## splitting of adsorbed SiH$_{2}$I into adsorbed SiH$_{2}$ and one iodine adatom on the silicon-terminated (10$\bar{1}$1) plane of hexagonal MoSi$_{2}$
rev-vdW-DF2 results
remark: not checked against measurements; the surface itself rearranges
reaction energy with each species adsorbed separately: -0.62 eV

## Si(100)-(2×1) with two F atoms per dimer, one at each end, Cl atom (bonded to Si of the surface) of reacted AlCl3 (split into AlCl2F (with F from the slab, on F) and Cl (on Si)), coverage 0.85 per nm²
r2SCAN ΔSCF on r2SCAN+rVV10 geometries results
remark: not checked against measurements; other products may be lower
Cl 2p3/2 binding energy shift relative to Cl bonded to Al in gas-phase AlCl$_{3}$: -1.00 eV
Cl 2p3/2 binding-energy shift excluding final-state relaxation, relative to Cl bound to Al in gaseous AlCl$_{3}$: 1.32 eV
electronic relaxation part of the chlorine 2p3/2 XPS shift, referenced to Cl attached to Al in AlCl$_{3}$ vapour: -2.32 eV

## slab model of the monoclinic Hf$_{0.5}$Zr$_{0.5}$O$_{2}$ ($\bar{1}$01) surface (P21/c, free-standing, 8 cation layers), Hf and Zr in alternate planes, with 1 × (O added as a peroxide) on each face per 35 Å² cell
r2SCAN+rVV10 results
remark: not checked against measurements
effective CN in cation plane 7, counted from the surface of higher vacuum energy: 7.2
effective CN in cation plane 8, counted from the surface of higher vacuum energy: 5.2

## bcc-Mo Σ19 (116)[1$\bar{1}$0] symmetric tilt grain boundary containing Mn, substituting for Mo, 3.27 solute atoms per nm²
r2SCAN results
minimum Mn-Mo distance: 2.43 Å
Bader-analysis charge state of the manganese solute (negative = electrons gained): -0.21 e
dilation normal to the GB plane relative to the clean GB: -0.24 Å

## (Gd,Ce):HfO$_{2}$, tetragonal P42/nmc, 6.25% Gd plus 3.12% Ce cation-site substitution with compensating vacancies on 1.56% of O sites, stress-free, one quasi-random Hf29Gd2CeO63 cell
r2SCAN results
remark: the same calculation in r2SCAN+rVV10 missed its lab check; the tetragonal cell is distorted, and is tetragonal only on average; the cell is held, and may deform if free; linear only in small fields
ε$_{r}$^S (static, mean): 37.9
smallest principal component of the clamped static dielectric tensor: 20.2
intermediate principal low-frequency dielectric constant at constant strain, ionic plus electronic: 38.4
largest principal static dielectric constant at fixed strain: 55.0

## OH-terminated α-Al$_{2}$O$_{3}$(0001) with 15.3 bridging OH nm⁻², band of the bend of CH bonded to two C (mixed with the C-C stretch of CH bonded to two C; the highest in wavenumber of 7 such; one mode per cell) at the reacting site after the step O-H* + Hf(MeCp)2Me(OMe) → O-Hf(MeCp)2(OMe)* + CH4, 1.4 nm² cell
r2SCAN+rVV10 results
remark: the product may have lower forms
weight of the assigned motion in the band: 45 %

## gas-phase reaction Pt(C5Me5)2 → Pt(C5Me5) + C5Me5
ωB97M(2)//PBE0-D3(BJ) results
remark: not checked against measurements; far from the other functionals
bond-breaking enthalpy at 298 K: 377.6 kJ/mol

## cubic Y$_{2}$O$_{3}$ in Ia$\bar{3}$, substitutional nitrogen on the oxygen site, in its lowest form at each charge
HSE06 results
remark: not checked against measurements
ΔV$_{rel}$ (q = -1, E$_{F}$ = E$_{V}$): 4.0 Å^3
defect relaxation volume in charge state -1 at E$_{F}$ = E$_{CBM}$: -0.6 Å^3
lower bound over defect orientations of the formation energy change per unit tensile biaxial strain in the (001) plane, charge -1, Fermi level at VBM: -43 meV/%
upper bound over defect orientations of the formation energy change per unit tensile biaxial strain in the (001) plane, charge -1, Fermi level at VBM: -34 meV/%
minimum ∂E$_{form}$/∂ε over orientations, uniaxial tension along [110] with lateral relaxation, charge state -1, Fermi level at E$_{v}$: -27 meV/%
strain coefficient of the formation energy (tension positive) for uniaxial loading along [110] with free lateral relaxation, most positive over orientations, charge -1, Fermi level at E$_{V}$: -4 meV/%

## Si$_{0.75}$Ge$_{0.25}$(001)-(2×1) with H background coverage around the reaction site, reaction SiHCl3(g) → SiHCl2* + Cl* (dissociative adsorption) at the two atoms of one dimer (bare Si and bare Si), 2.41 nm² cell
transition-state theory on r2SCAN+rVV10 results
remark: this method missed its lab check on barriers; one random arrangement of the alloy
log₁₀ of the first-order rate constant for reaction from the adsorbed state, in s⁻¹, at 800 °C: 10.9
log₁₀ of the first-order rate constant for reaction from the adsorbed state, in s⁻¹, at 1000 °C: 11.1

## CNH* dissociation into NH* and C* on the Si-terminated Mo$_{3}$Si(110) surface
r2SCAN+rVV10//rev-vdW-DF2 results
remark: not checked against measurements
reaction energy with each species adsorbed separately: -0.01 eV

## ZnGaInO$_{4}$ in P2/m, hydrogen–tin complex (H$_{\mathrm{i}}$–Sn$_{\mathrm{Ga}}$), with its cations ordered, net spin 1 μB at charge +1 and 0 μB at charge 0, in a metastable form at charge +1
HISS results
remark: one charge is never the lowest (negative U); the pair isn't bound at some charges; this method missed its lab check
trap level E$_{t}$ − E$_{v}$ (+/0): 1.78 eV
trap depth E$_{c}$ − E$_{t}$ (+/0): 2.27 eV

## amorphous 2:2:1 indium-gallium-zinc oxide, O atom (bonded to 1 In, 1 Ga and 1 Zn; to 2 In, 1 Ga and 1 Zn without the defect; 2.92 Å from the defect) at interstitial H (charge -1; as a hydroxyl; nearest metals Zn at 2.3 Å, Ga at 2.4 Å, Ga at 2.4 Å, In at 2.8 Å and In at 2.9 Å)
r2SCAN results
remark: not checked against measurements; a learned potential made the glass; it may ionize in a larger cell; metals trap two of the electrons, and in HSE06 such forms are almost never as stable as charge +1; without the cell's charged background, about 0.2 eV higher per unit of positive charge; with the core hole its sign may differ
O 1s BE shift (initial state only) vs. mean O BE of the defect-free film: -0.57 eV
change in the atom's initial-state O 1s binding energy on introducing the defect: -0.82 eV

## clean (100) surface of TiN, F atom (bonded to B) of intact adsorbed BF3, coverage 0.86 per nm²
r2SCAN on r2SCAN+rVV10 geometries results
initial-state Bader charge of F (no core hole): -0.86 e
F Bader charge (core-hole state, incl. hole charge): -0.06 e
screening electrons gained by the adsorbate with the core hole (Bader count, which overstates charge transfer): 0.27

## S in place of one Al atom in the top plane of the Al/Sc-terminated Al3Sc(111) surface
rev-vdW-DF2 results
remark: this method missed its lab check on pure metals; metastable, as the impurity lies lower away from the site
S_Al defect formation energy with chemical potentials from gas-phase H$_{2}$S minus H$_{2}$ for S and the elemental solid for Al: -1.22 eV
impurity segregation energy, E(this site) − E(same site type 4.9 Å deep): -1.18 eV

## clean Ru(0001) surface, pyridine adsorbed, 1.01 nm² cell
r2SCAN+rVV10 results
E$_{ads}$ of the molecule (negative = bound): -2.79 eV

## amorphous In-Ga oxide (In:Ga = 1:1), O atom (bonded to 2 In and 1 Ga at 1.94 to 2.03 Å), defect-free, quenched sample 3
LAK on r2SCAN geometries results
remark: such values missed their lab check; a learned potential made the glass
¹⁷O quadrupolar coupling constant C_Q: 5.19 MHz

## Ce-alloyed polar Pca2₁ Hf$_{0.5}$Zr$_{0.5}$O$_{2}$ with Ce on 6.25% of cation sites, (111) film at -2% biaxial strain, one quasi-random Hf15Zr15Ce2O64 cell, uniform polarization reversal with the polar and spacer layers swapping roles
r2SCAN results
remark: not checked against measurements
ferroelectric switching barrier: 32.6 meV per formula unit
energy of the switched state referenced to the as-built state, dopants staying on the same sites: -1.1 meV per formula unit
spontaneous polarization P$_{s}$ (half the switched charge along c): 52.0 μC cm⁻²

## one Ag atom on free-standing monolayer 1H-MoS$_{2}$ with O substituting both S atoms of one column
RPBE on r2SCAN+rVV10 geometries results
remark: the same calculation in r2SCAN+rVV10 missed its lab check
E$_{ads}$ at the most favorable site, referenced to the isolated atom, positive for binding: 0.09 eV
transition-state energy for penetration relative to the free atom: 6.44 eV
ΔE$_{min}$ (ref. adatom on pristine sheet): 0.07 eV
energy of the penetration transition state referenced to the adatom on the pristine sheet: 6.59 eV

## calcium- and zirconium-codoped wurtzite AlN, with 8.33% and 8.33% of cation sites occupied, respectively, (0001) film at -2% biaxial strain, one quasi-random Al40Ca4Zr4N48 cell
r2SCAN+rVV10 results
remark: not checked against measurements
static relative permittivity ε$_{r}$ normal to c at constant strain: 8.81
static k value along c at fixed strain: 10.77

## gas-phase reaction TaI5 + HF → TaFI4 + HI
transition-state theory on ωB97M(2)//PBE0-D3(BJ) results
remark: not checked against measurements; the barrier from the reactants' complex may be much higher
lg(k′/s⁻¹) at 200 °C and 100 Pa coreactant partial pressure, pseudo-first-order: 1.3
lg(k′/s⁻¹) at 300 °C and 100 Pa coreactant partial pressure, pseudo-first-order: 1.6
lg(k′/s⁻¹) at 400 °C and 100 Pa coreactant partial pressure, pseudo-first-order: 1.8

## gas-phase reaction Al(N(CH3)2)2(hfac) → Al(N(CH3)2)(hfac) + N(CH3)2, hfac: hexafluoroacetylacetonate
a collision-limit estimate on ωB97M-V//PBE0-D3(BJ) with Lindemann falloff results
remark: not checked against measurements
log10(k$_{max}$ / s⁻¹) at 300 °C in 100 Pa N$_{2}$, with k$_{max}$ an upper bound on the rate constant: -6.8

## amorphous In-Ga-Zn oxide (In:Ga:Zn = 5:1:3), O atom (of those within 4 Å) whose 1s level changes most at an O vacancy holding one H (charge -1; with two electrons trapped on metals)
LAK ΔSCF on r2SCAN geometries results
remark: not checked against measurements; a learned potential made the glass; without the cell's charged background, about 0.2 eV higher per unit of positive charge; most sites may ionize in a larger cell; most sites are probably less stable than at charge +1
ΔE$_{B}$(O 1s) relative to the O average in the defect-free film (mean of 6 sites): -0.83 eV
O 1s core-level shift (CLS) from the mean O 1s BE of the defect-free film, minimum across 6 sites: -1.54 eV
shift in O 1s core-electron binding energy (ΔCEBE) from the O average of the film without defects, maximum of 6 sites: -0.13 eV

## initially bare Si0.5Ge0.5(100), with buckled dimers (p(2×2)), after adsorbing 13.1 F per nm², removal of one surface atom as SiF3(g), 1.23 nm² cell
HSE06//r2SCAN+rVV10 results
remark: not checked against measurements; a rebuilt layer, which a real surface needn't reach; an upper bound; one random arrangement of the alloy
E$_{removal}$ (easiest site found, any ligands from the surface): 2.58 eV

## the transition state of the gas-phase ligand exchange Ni(CH2CHCH2)Cp + Zn(C2H5)2 → Ni(C2H5)Cp + Zn(CH2CHCH2)(C2H5), singlet path
ωB97X-D3(BJ) results
magnitude of ν$_{imag}$: 122 cm-1
Ni–Zn distance for the extra bond between the two reactants: 2.42 Å
Mayer bond order (MBO) of the additional Ni–Zn bond linking the reactants: 0.24
q$_{Hirshfeld}$ (first reactant fragment): -0.07 e